First-principles data

Compound	Symmetry	System	Functional	Result
Ca3S2Se	P-3m1	-3.6% biaxial strain parallel to (10-10)	PBEsol	lowest optical phonon at the zone centre (negative if imaginary) 119.5 cm⁻¹; mean lattice thermal conductivity at 300 K 12.76 W/(m K); lattice thermal conductivity across the c axis at 300 K 13.30 W/(m K); lattice thermal conductivity along the c axis at 300 K 11.70 W/(m K); mean lattice thermal conductivity at 300 K with a single isotope of each element 13.47 W/(m K)
SrAu2CuSn intermetallic	I-4m2	-	HSE06	lowest optical phonon at the zone centre (negative if imaginary) 49.36 cm⁻¹
ordered In0.8Al0.2P0.4Sb0.6	R3m	-	r2SCAN	lowest optical phonon at the zone centre (negative if imaginary) 28.88 cm⁻¹
TaNb2Sb3	Imm2	at 1.5 GPa	PBEsol	lowest optical phonon at the zone centre (negative if imaginary) 42.95 cm⁻¹